DFT results

| formula | space group | theory | remark | energy of mixing from TaC and MoC in the Fm-3m structure [meV/atom] |
|---|---|---|---|---|
| MoTaC₂ | P4/mmm, #123 | HSE06 | doubtful: it includes the strain energy of another functional's geometry | 10.12 |